Relaxed structures from a DFT study of an O vacancy near the interface of amorphous HfO2 on monolayer MoS2

They can include metastable forms and reference structures, such as a clean host or a free molecule. Learned potentials proposed many of the starting structures, and made any amorphous part.

A reaction's end (H10Hf46Mo16O95S32, charge +2), relaxed in r2SCAN+rVV10:
199
Lattice="12.6898 0 0 0 10.9897 0 0 0 19.6023" pbc="T T T"
S 1.304 1.408 1.514
S 4.462 1.417 1.517
S 7.636 1.414 1.495
S 10.83 1.424 1.53
S 9.245 4.139 1.508
S 12.416 4.145 1.506
S 2.883 4.152 1.536
S 6.049 4.15 1.504
S 1.313 6.902 1.493
S 4.452 6.921 1.526
S 7.637 6.905 1.478
S 10.827 6.889 1.466
S 2.901 9.667 1.5
S 6.05 9.671 1.522
S 9.238 9.688 1.494
S 12.428 9.666 1.47
Mo 9.228 5.991 3.031
Mo 12.414 5.99 3.045
Mo 1.312 8.734 3.042
Mo 7.641 8.736 3.037
Mo 10.838 8.731 3.01
Mo 2.883 0.496 3.076
Mo 6.057 0.502 3.073
Mo 9.224 0.509 3.061
Mo 12.409 0.483 3.066
Mo 1.3 3.236 3.084
Mo 4.475 3.242 3.08
Mo 7.644 3.245 3.054
Mo 10.828 3.253 3.083
Mo 2.887 5.99 3.076
Mo 6.059 5.993 3.051
Mo 4.475 8.747 3.074
S 1.28 1.392 4.617
S 4.471 1.409 4.636
S 7.639 1.422 4.626
S 10.804 1.406 4.636
S 2.897 4.16 4.646
S 6.07 4.171 4.616
S 9.224 4.177 4.616
S 12.41 4.183 4.629
S 1.304 6.91 4.614
S 4.486 6.909 4.622
S 7.651 6.913 4.593
S 10.807 6.909 4.568
S 2.882 9.647 4.624
S 9.244 9.623 4.553
S 12.412 9.62 4.581
S 6.076 9.651 4.628
H 9.072 10.094 6.655
H 11.334 7.375 6.827
O 2.401 1.796 7.22
H 8.991 3.417 7.15
H 6.311 5.392 7.338
O 12.163 7.471 7.318
O 11.997 10.757 7.282
O 9.224 10.745 7.354
Hf 10.728 1.219 7.538
O 12.082 2.611 7.455
O 6.691 6.265 7.525
O 3.634 6.588 7.624
O 1.607 4.754 7.7
O 4.414 9.694 7.732
O 5.324 3.818 7.819
O 8.93 2.827 7.924
O 1.97 9.786 7.94
O 5.289 1.021 8.139
Hf 3.318 0.41 8.212
Hf 1.148 2.851 8.259
Hf 3.657 4.749 8.34
Hf 12.688 9.282 8.313
O 11.017 4.995 8.389
O 7.655 8.892 8.473
Hf 6.657 2.57 8.631
Hf 0.069 5.858 8.57
Hf 3.271 8.206 8.596
Hf 6.084 10.114 8.777
O 1.29 7.544 9.043
O 7.54 0.616 9.236
Hf 7.21 6.942 9.25
O 10.479 0.733 9.435
O 9.142 6.445 9.427
O 10.777 8.832 9.378
Hf 9.16 10.034 9.396
H 0.704 1.39 9.5
O 5.34 8.056 9.541
O 2.895 3.191 9.572
Hf 9.582 4.427 9.647
O 7.466 4.459 9.554
O 0.412 4.105 9.899
H 12.226 3.549 9.951
O 3.032 0.257 10.197
O 3.759 5.501 10.214
O 0.441 9.838 10.229
O 5.959 2.516 10.47
O 12.268 6.551 10.476
O 11.088 3.218 10.639
O 3.075 8.33 10.701
O 5.718 10.585 10.67
Hf 10.246 7.374 10.942
O 8.497 8.548 10.86
O 8.549 2.649 10.958
O 6.496 6.215 11.129
Hf 0.867 8.078 11.145
Hf 1.127 0.549 11.23
Hf 10.28 1.545 11.335
Hf 4.637 7.008 11.294
O 8.892 10.928 11.314
Hf 7.09 1.023 11.386
O 10.261 5.38 11.403
Hf 3.018 3.921 11.515
Hf 6.851 4.132 11.571
Hf 12.185 4.769 11.845
Hf 4.016 10.219 11.765
O 1.537 5.282 11.969
O 1.826 2.263 12.114
O 11.671 8.319 12.116
O 12.039 0.758 12.193
O 4.927 4.16 12.329
O 2.011 10.195 12.405
O 5.177 8.651 12.467
Hf 8.294 9.286 12.773
O 4.51 0.622 12.989
O 6.892 2.381 13.005
O 8.211 4.646 13.023
O 9.321 7.39 12.994
O 1.527 7.834 12.98
O 3.783 6.528 13.107
O 7.083 10.824 13.11
O 9.812 1.68 13.303
O 12.293 3.518 13.41
O 9.977 9.83 13.54
O 12.17 6.093 13.573
O 2.833 3.982 13.713
Hf 1.856 6.049 13.983
Hf 11.067 7.946 14.082
Hf 11.198 0.361 14.168
Hf 1.354 2.568 14.18
O 6.036 5.954 14.183
Hf 8.538 2.99 14.304
Hf 5.056 7.759 14.325
Hf 5.894 0.855 14.417
Hf 8.072 6.268 14.382
O 7.203 8.298 14.365
Hf 1.615 9.416 14.367
Hf 4.691 4.444 14.49
O 12.274 9.585 14.545
O 1.722 0.507 14.639
O 3.556 9.071 14.827
O 4.806 2.457 15.142
O 10.01 6.132 15.123
Hf 11.572 4.746 15.204
O 0.956 4.547 15.311
O 1.361 7.504 15.336
O 12.468 1.732 15.371
O 7.517 1.741 15.517
O 10.191 3.24 15.487
O 7.797 4.507 15.492
O 3.462 5.823 15.462
O 5.718 10.264 15.62
O 10.196 0.52 15.824
O 9.962 8.684 15.86
O 2.274 2.558 16.11
O 5.257 7.781 16.346
O 12 6.55 16.353
O 7.874 6.912 16.453
O 5.301 4.481 16.593
Hf 7.093 8.871 16.59
O 1.642 9.641 16.613
Hf 1.283 0.684 16.718
Hf 3.905 9.486 16.838
Hf 11.236 2.064 17.069
Hf 4.249 2.415 17.107
Hf 10.184 7.085 17.102
O 8.097 10.501 17.128
O 11.85 4.077 17.167
Hf 0.834 7.708 17.229
O 3.346 0.496 17.29
Hf 1.246 3.959 17.295
Hf 7.221 5.052 17.328
O 12.085 0.091 17.416
Hf 3.817 5.971 17.447
Hf 10.27 10.159 17.368
Hf 7.756 1.52 17.5
O 1.633 5.905 17.824
O 3.07 7.893 17.78
O 5.816 1.528 17.921
O 11.623 8.424 17.927
O 0.553 2.188 18.01
O 3.263 3.975 18.035
O 7.85 3.407 18.109
O 5.663 9.429 18.116
O 9.755 1.229 18.203
O 9.178 5.636 18.213
O 8.961 8.487 18.232
O 5.688 6.071 18.494
H 5.845 10.293 18.517
H 9.55 4.865 18.66
H 5.852 6.831 19.066
H 8.832 8.31 19.17

A reaction's end (H10Hf46Mo16O95S32, charge +2), relaxed in r2SCAN+rVV10:
199
Lattice="12.6898 0 0 0 10.9897 0 0 0 19.6023" pbc="T T T"
S 1.287 1.418 1.494
S 4.458 1.428 1.497
S 7.623 1.425 1.488
S 10.808 1.434 1.514
S 2.874 4.17 1.514
S 6.04 4.164 1.493
S 9.229 4.152 1.501
S 12.396 4.162 1.486
S 1.298 6.913 1.479
S 4.443 6.931 1.516
S 7.624 6.916 1.475
S 10.809 6.901 1.458
S 2.892 9.67 1.478
S 6.04 9.68 1.517
S 9.221 9.699 1.49
S 12.407 9.672 1.452
Mo 2.88 0.5 3.047
Mo 12.382 0.486 3.045
Mo 7.63 3.255 3.047
Mo 6.046 6.004 3.044
Mo 9.215 6.002 3.028
Mo 12.398 6.001 3.033
Mo 1.296 8.747 3.024
Mo 7.628 8.746 3.035
Mo 10.823 8.742 3.002
Mo 6.044 0.513 3.065
Mo 9.21 0.52 3.054
Mo 1.286 3.261 3.056
Mo 4.461 3.254 3.062
Mo 10.815 3.263 3.069
Mo 2.874 6.003 3.062
Mo 4.461 8.755 3.064
S 1.266 1.403 4.556
S 4.454 1.421 4.62
S 7.625 1.433 4.619
S 10.791 1.417 4.623
S 2.881 4.173 4.627
S 6.053 4.18 4.606
S 9.213 4.186 4.607
S 12.399 4.192 4.614
S 1.288 6.924 4.599
S 4.47 6.919 4.614
S 7.637 6.922 4.59
S 10.797 6.92 4.564
S 9.232 9.636 4.55
S 12.398 9.631 4.566
S 2.866 9.659 4.607
S 6.059 9.662 4.622
H 1.772 1.625 6.458
H 9.049 10.077 6.684
H 11.355 7.437 6.848
H 9.022 3.432 7.148
O 2.242 1.891 7.28
O 12.188 7.531 7.332
O 11.965 10.734 7.257
H 6.293 5.427 7.377
O 9.2 10.745 7.364
Hf 10.711 1.209 7.539
O 12.112 2.55 7.477
O 6.697 6.294 7.542
O 1.566 4.713 7.68
O 3.588 6.622 7.658
O 5.309 3.857 7.821
O 4.352 9.81 7.836
O 8.963 2.83 7.912
O 1.949 9.899 8.026
O 5.241 1.089 8.205
Hf 3.603 4.749 8.303
Hf 3.281 0.52 8.376
O 11.087 4.996 8.396
Hf 12.672 9.323 8.371
O 7.626 8.93 8.492
Hf 0.948 2.98 8.602
Hf 0.111 5.912 8.6
Hf 3.26 8.256 8.641
Hf 6.66 2.623 8.65
Hf 6.067 10.17 8.823
O 1.288 7.61 9.07
O 7.531 0.657 9.239
Hf 7.226 6.983 9.261
O 10.49 0.733 9.44
O 9.156 6.435 9.432
O 10.768 8.851 9.401
Hf 9.154 10.044 9.418
H 0.847 1.233 9.507
O 2.928 3.075 9.518
O 7.499 4.44 9.554
Hf 9.645 4.409 9.649
O 5.315 8.071 9.552
O 0.623 4.355 10.007
O 3.705 5.478 10.188
O 3.076 0.246 10.318
O 0.429 9.84 10.306
O 5.98 2.539 10.492
O 12.24 6.601 10.493
O 11.185 3.202 10.61
O 3.071 8.316 10.745
O 5.743 10.606 10.724
O 8.486 8.546 10.863
O 8.589 2.666 10.973
Hf 10.243 7.364 10.966
O 6.492 6.217 11.102
Hf 0.855 8.07 11.198
Hf 1.138 0.517 11.313
Hf 10.326 1.583 11.334
Hf 4.62 6.975 11.299
O 8.906 10.939 11.319
Hf 7.129 1.055 11.407
O 10.278 5.355 11.399
Hf 2.967 3.951 11.503
Hf 6.856 4.157 11.57
Hf 12.215 4.721 11.751
Hf 4.054 10.193 11.846
O 1.554 5.354 12.043
O 1.786 2.298 12.096
O 11.654 8.337 12.145
O 12.047 0.753 12.239
O 4.904 4.213 12.295
O 5.229 8.612 12.467
O 2.047 10.187 12.466
Hf 8.286 9.293 12.779
O 6.887 2.413 13.015
O 8.217 4.667 13.028
O 9.317 7.391 12.998
O 1.51 7.861 13.034
O 4.504 0.612 13.056
O 3.777 6.554 13.126
O 7.101 10.851 13.13
O 9.817 1.694 13.304
O 12.306 3.546 13.407
O 12.178 6.124 13.608
O 9.959 9.837 13.564
O 2.839 3.975 13.702
Hf 1.841 6.064 14.012
Hf 11.075 7.941 14.098
Hf 11.179 0.36 14.186
Hf 1.34 2.589 14.188
O 6.041 5.953 14.18
Hf 8.551 3.01 14.303
Hf 5.058 7.753 14.336
Hf 5.913 0.87 14.445
Hf 8.077 6.28 14.395
O 7.208 8.31 14.382
Hf 1.613 9.427 14.415
Hf 4.689 4.448 14.48
O 12.267 9.591 14.574
O 1.712 0.526 14.656
O 3.575 9.094 14.831
O 10.009 6.15 15.142
O 4.816 2.476 15.151
Hf 11.58 4.768 15.187
O 0.963 4.556 15.323
O 12.462 1.751 15.383
O 1.385 7.523 15.382
O 7.535 1.763 15.528
O 10.198 3.261 15.485
O 7.805 4.519 15.503
O 3.47 5.821 15.47
O 5.735 10.286 15.651
O 10.187 0.541 15.847
O 9.95 8.701 15.888
O 2.275 2.576 16.122
O 12.006 6.574 16.366
O 5.267 7.791 16.357
O 7.872 6.92 16.467
O 5.306 4.494 16.603
Hf 7.109 8.883 16.597
O 1.652 9.662 16.643
Hf 1.286 0.706 16.732
Hf 3.919 9.501 16.849
Hf 11.237 2.088 17.075
Hf 4.253 2.434 17.114
Hf 10.188 7.097 17.117
O 11.853 4.097 17.17
O 8.1 10.517 17.165
O 3.355 0.513 17.3
Hf 1.245 3.977 17.308
Hf 7.22 5.064 17.334
Hf 0.837 7.723 17.259
O 12.086 0.11 17.429
Hf 10.271 10.174 17.387
Hf 7.765 1.54 17.509
Hf 3.824 5.982 17.453
O 1.638 5.919 17.847
O 3.085 7.906 17.797
O 5.822 1.548 17.928
O 0.554 2.208 18.027
O 3.269 3.991 18.049
O 11.621 8.44 17.953
O 7.85 3.425 18.131
O 5.675 9.429 18.133
O 9.759 1.259 18.221
O 9.182 5.648 18.228
O 8.956 8.491 18.248
O 5.692 6.095 18.506
H 5.866 10.296 18.525
H 9.555 4.864 18.648
H 5.857 6.899 19.013
H 8.814 8.299 19.181

A reaction's end (H10Hf46Mo16O95S32, charge +2), relaxed in r2SCAN+rVV10:
199
Lattice="12.6898 0 0 0 10.9897 0 0 0 19.6023" pbc="T T T"
S 1.326 1.4 1.521
S 4.482 1.408 1.525
S 7.655 1.404 1.5
S 10.852 1.414 1.533
S 2.905 4.143 1.545
S 6.068 4.142 1.511
S 9.266 4.13 1.512
S 12.438 4.136 1.513
S 1.335 6.891 1.501
S 4.472 6.912 1.536
S 7.656 6.895 1.484
S 10.849 6.879 1.471
S 2.922 9.658 1.508
S 6.07 9.661 1.529
S 9.26 9.678 1.498
S 12.451 9.656 1.476
Mo 9.249 5.982 3.036
Mo 1.333 8.725 3.049
Mo 7.662 8.727 3.042
Mo 10.86 8.721 3.014
Mo 2.903 0.487 3.084
Mo 6.077 0.493 3.08
Mo 9.245 0.499 3.064
Mo 12.43 0.474 3.071
Mo 1.321 3.227 3.092
Mo 4.496 3.233 3.089
Mo 7.665 3.236 3.058
Mo 10.849 3.243 3.087
Mo 2.908 5.981 3.086
Mo 6.08 5.984 3.058
Mo 12.434 5.979 3.052
Mo 4.496 8.738 3.083
S 1.3 1.383 4.625
S 4.491 1.4 4.645
S 7.66 1.414 4.63
S 10.824 1.397 4.64
S 6.093 4.162 4.622
S 9.245 4.168 4.619
S 12.43 4.172 4.636
S 1.323 6.901 4.623
S 4.508 6.899 4.63
S 7.673 6.904 4.598
S 10.827 6.899 4.574
S 2.901 9.637 4.632
S 6.098 9.642 4.635
S 9.266 9.614 4.556
S 12.433 9.611 4.586
S 2.917 4.15 4.655
H 9.055 10.084 6.652
H 11.336 7.356 6.854
H 8.969 3.397 7.126
O 2.352 1.798 7.262
H 6.295 5.395 7.329
O 12.169 7.46 7.336
O 11.988 10.737 7.281
O 9.205 10.732 7.353
Hf 10.726 1.198 7.534
O 12.059 2.605 7.501
O 6.674 6.267 7.519
O 3.626 6.591 7.618
O 1.601 4.745 7.691
O 4.399 9.693 7.736
O 5.309 3.817 7.804
O 8.907 2.828 7.915
O 1.957 9.776 7.949
O 5.27 1.023 8.137
Hf 3.292 0.411 8.217
Hf 1.116 2.871 8.329
Hf 3.64 4.748 8.327
Hf 12.679 9.266 8.323
O 10.999 5.014 8.368
O 7.635 8.889 8.47
Hf 6.637 2.57 8.616
Hf 0.074 5.832 8.606
Hf 3.262 8.2 8.604
Hf 6.068 10.119 8.773
O 1.289 7.534 9.064
O 7.527 0.618 9.237
Hf 7.185 6.947 9.245
O 10.466 0.708 9.431
O 9.119 6.45 9.428
O 10.761 8.819 9.385
Hf 9.148 10.017 9.39
H 0.669 1.383 9.533
O 7.446 4.459 9.542
O 5.325 8.056 9.545
O 2.909 3.188 9.581
Hf 9.556 4.441 9.6
O 0.421 4.152 9.928
H 11.996 3.374 10.024
O 3.015 0.256 10.204
O 3.742 5.516 10.202
O 0.43 9.836 10.24
O 5.96 2.52 10.465
O 11.101 3.166 10.534
O 12.248 6.574 10.492
O 3.07 8.335 10.715
O 5.702 10.59 10.667
O 8.485 8.546 10.863
O 8.571 2.662 10.96
Hf 10.236 7.358 10.95
O 6.486 6.217 11.127
Hf 1.117 0.549 11.242
Hf 0.861 8.083 11.158
Hf 10.247 1.507 11.334
Hf 4.625 7.005 11.303
O 8.88 10.925 11.311
Hf 7.072 1.023 11.379
O 10.268 5.335 11.368
Hf 3.002 3.938 11.505
Hf 6.843 4.139 11.564
Hf 12.215 4.782 11.814
Hf 4.004 10.216 11.766
O 1.547 5.325 11.981
O 1.813 2.273 12.111
O 11.654 8.329 12.123
O 12.021 0.763 12.19
O 4.916 4.178 12.317
O 2.007 10.197 12.416
O 5.179 8.655 12.465
Hf 8.283 9.281 12.775
O 4.505 0.622 12.987
O 6.883 2.386 12.995
O 8.2 4.653 13.019
O 9.316 7.381 12.988
O 1.516 7.847 12.996
O 3.779 6.544 13.123
O 7.077 10.826 13.104
O 9.798 1.675 13.3
O 12.289 3.527 13.384
O 9.965 9.832 13.542
O 12.168 6.104 13.566
O 2.826 3.989 13.708
Hf 1.851 6.06 13.993
Hf 11.064 7.947 14.083
Hf 11.19 0.362 14.172
Hf 1.345 2.578 14.175
O 6.026 5.963 14.188
Hf 8.528 2.995 14.296
Hf 5.057 7.776 14.328
Hf 5.887 0.857 14.415
Hf 8.063 6.269 14.382
O 7.203 8.301 14.367
Hf 1.609 9.423 14.377
Hf 4.682 4.452 14.488
O 1.711 0.516 14.641
O 12.265 9.589 14.551
O 3.553 9.083 14.831
O 4.799 2.463 15.135
O 10 6.134 15.121
Hf 11.563 4.753 15.186
O 0.944 4.551 15.303
O 1.366 7.514 15.347
O 12.456 1.744 15.364
O 7.51 1.745 15.511
O 10.184 3.247 15.47
O 7.787 4.508 15.49
O 3.448 5.815 15.473
O 5.718 10.264 15.617
O 10.184 0.528 15.823
O 9.946 8.69 15.863
O 2.265 2.568 16.108
O 11.991 6.571 16.333
O 5.252 7.787 16.351
O 7.867 6.912 16.454
O 5.293 4.482 16.593
Hf 7.091 8.873 16.598
O 1.636 9.651 16.621
Hf 1.276 0.695 16.717
Hf 3.899 9.492 16.844
Hf 11.226 2.074 17.063
Hf 4.241 2.426 17.103
Hf 10.175 7.089 17.1
O 8.091 10.508 17.134
O 11.837 4.09 17.154
Hf 0.824 7.717 17.233
O 3.34 0.505 17.287
Hf 1.234 3.969 17.291
Hf 7.214 5.054 17.327
O 12.076 0.099 17.409
Hf 10.261 10.165 17.369
Hf 7.749 1.526 17.495
Hf 3.808 5.974 17.452
O 1.618 5.912 17.826
O 3.063 7.897 17.785
O 5.808 1.537 17.914
O 11.61 8.428 17.929
O 0.538 2.199 18.006
O 3.251 3.982 18.036
O 7.846 3.41 18.109
O 5.657 9.437 18.119
O 9.749 1.238 18.2
O 9.174 5.637 18.21
O 8.946 8.489 18.23
O 5.681 6.068 18.496
H 5.841 10.298 18.526
H 9.547 4.867 18.658
H 5.844 6.819 19.079
H 8.818 8.312 19.169

A reaction's end (H10Hf46Mo16O95S32, charge +2), relaxed in r2SCAN+rVV10:
199
Lattice="12.6898 0 0 0 10.9897 0 0 0 19.6023" pbc="T T T"
S 1.363 1.402 1.53
S 4.517 1.408 1.533
S 7.687 1.403 1.501
S 10.891 1.411 1.535
S 6.101 4.142 1.513
S 9.302 4.127 1.508
S 12.478 4.134 1.518
S 1.373 6.891 1.511
S 4.503 6.915 1.545
S 7.688 6.895 1.483
S 10.887 6.877 1.47
S 2.958 9.66 1.518
S 6.102 9.66 1.534
S 9.297 9.676 1.496
S 12.492 9.657 1.48
S 2.94 4.144 1.556
Mo 9.282 5.979 3.031
Mo 7.698 8.726 3.043
Mo 10.896 8.721 3.012
Mo 2.939 0.489 3.094
Mo 6.112 0.492 3.086
Mo 9.28 0.498 3.063
Mo 12.468 0.474 3.079
Mo 1.357 3.227 3.103
Mo 4.533 3.233 3.096
Mo 7.7 3.235 3.058
Mo 10.884 3.241 3.088
Mo 2.945 5.981 3.098
Mo 6.115 5.985 3.061
Mo 12.47 5.977 3.057
Mo 1.369 8.724 3.058
Mo 4.532 8.739 3.093
S 1.337 1.386 4.638
S 7.698 1.414 4.631
S 10.856 1.393 4.642
S 6.132 4.162 4.624
S 9.28 4.168 4.618
S 12.46 4.169 4.643
S 1.356 6.899 4.631
S 4.548 6.9 4.637
S 7.71 6.902 4.598
S 10.856 6.898 4.567
S 2.936 9.639 4.644
S 6.137 9.642 4.641
S 9.303 9.613 4.554
S 12.467 9.608 4.589
S 4.528 1.401 4.654
S 2.956 4.149 4.667
H 9.043 10.019 6.669
H 11.368 7.222 6.766
H 8.991 3.353 7.145
H 6.298 5.349 7.312
O 12.16 7.354 7.311
O 11.958 10.624 7.312
O 2.272 1.715 7.369
O 9.194 10.681 7.356
Hf 10.717 1.14 7.536
O 12.086 2.5 7.501
O 6.676 6.222 7.5
O 3.59 6.511 7.519
O 1.575 4.597 7.655
O 5.31 3.756 7.764
O 4.358 9.593 7.759
O 8.922 2.758 7.914
O 5.242 0.95 8.133
O 1.919 9.67 8.092
Hf 3.274 0.329 8.241
Hf 3.613 4.67 8.244
Hf 12.58 9.118 8.317
O 11.031 4.88 8.38
Hf 1.054 2.785 8.472
O 7.63 8.841 8.474
Hf 6.627 2.519 8.609
Hf 0.094 5.717 8.583
Hf 3.283 8.052 8.635
Hf 6.047 10.052 8.763
O 1.284 7.397 9.085
O 7.508 0.569 9.219
Hf 7.204 6.887 9.228
O 10.447 0.684 9.433
O 9.149 6.396 9.421
O 10.797 8.83 9.411
Hf 9.117 10.007 9.409
O 7.448 4.423 9.525
O 5.308 7.97 9.549
H 0.619 1.261 9.643
O 2.981 3.156 9.587
Hf 9.587 4.354 9.637
H 1.489 9.798 9.863
O 0.665 4.213 10.041
O 3.645 5.603 10.081
O 2.967 0.2 10.222
O 0.605 9.698 10.301
O 5.931 2.494 10.446
O 12.126 6.466 10.42
O 11.114 3.174 10.619
O 5.699 10.541 10.649
O 3.049 8.271 10.768
O 8.527 2.62 10.934
O 8.49 8.526 10.857
Hf 10.208 7.311 10.971
O 6.517 6.199 11.109
Hf 0.885 7.723 11.239
Hf 10.263 1.543 11.311
Hf 4.639 6.908 11.348
O 8.846 10.916 11.306
Hf 1.148 0.628 11.4
Hf 7.04 1.008 11.383
Hf 2.834 4.087 11.395
O 10.209 5.301 11.428
Hf 6.799 4.124 11.532
Hf 12.14 4.661 11.691
Hf 4.01 10.16 11.767
O 1.47 5.634 11.932
O 1.769 2.366 12.124
O 11.696 8.253 12.09
O 12.013 0.725 12.204
O 4.813 4.352 12.184
O 5.21 8.615 12.439
O 2.093 10.309 12.519
Hf 8.284 9.306 12.765
O 4.571 0.617 12.914
O 6.831 2.425 12.972
O 8.141 4.674 13.004
O 9.315 7.4 12.992
O 1.512 7.959 13.071
O 7.103 10.863 13.141
O 3.746 6.598 13.192
O 9.797 1.713 13.285
O 12.309 3.595 13.401
O 9.982 9.848 13.507
O 2.727 4.12 13.628
O 12.188 6.169 13.654
Hf 1.771 6.136 14.041
Hf 11.07 7.973 14.083
Hf 11.16 0.396 14.186
Hf 1.322 2.669 14.223
O 5.999 6.006 14.179
Hf 8.514 3.033 14.27
Hf 5.053 7.839 14.343
Hf 5.86 0.906 14.404
Hf 4.602 4.543 14.436
Hf 8.048 6.296 14.376
O 7.201 8.334 14.371
Hf 1.6 9.506 14.429
O 12.25 9.633 14.556
O 1.696 0.601 14.675
O 3.544 9.131 14.854
O 4.735 2.534 15.064
O 9.988 6.194 15.134
Hf 11.542 4.808 15.208
O 12.43 1.802 15.377
O 0.92 4.598 15.356
O 1.341 7.582 15.41
O 7.482 1.798 15.486
O 10.162 3.294 15.459
O 7.793 4.549 15.481
O 3.383 5.826 15.507
O 5.704 10.297 15.604
O 10.148 0.574 15.827
O 9.937 8.741 15.869
O 2.246 2.647 16.135
O 11.973 6.595 16.413
O 7.846 6.949 16.449
O 5.238 7.822 16.369
O 5.272 4.522 16.558
Hf 7.081 8.914 16.598
Hf 1.266 0.762 16.748
O 1.622 9.719 16.661
Hf 3.89 9.549 16.864
Hf 11.201 2.122 17.07
Hf 4.235 2.514 17.067
Hf 10.148 7.141 17.112
O 8.07 10.556 17.129
O 11.806 4.124 17.181
O 3.337 0.572 17.276
Hf 1.207 4.031 17.339
Hf 7.197 5.09 17.311
Hf 0.798 7.772 17.285
O 12.053 0.155 17.411
Hf 10.239 10.213 17.379
Hf 7.734 1.575 17.469
Hf 3.791 6.028 17.466
O 3.051 7.952 17.806
O 5.793 1.601 17.873
O 1.6 5.969 17.881
O 0.524 2.249 18.036
O 11.572 8.497 17.955
O 7.838 3.453 18.099
O 3.246 4.041 18.052
O 5.649 9.498 18.122
O 9.725 1.283 18.205
O 9.143 5.688 18.22
O 8.898 8.535 18.228
O 5.672 6.085 18.496
H 5.838 10.365 18.513
H 9.519 4.915 18.659
H 5.847 6.822 19.095
H 8.757 8.358 19.164
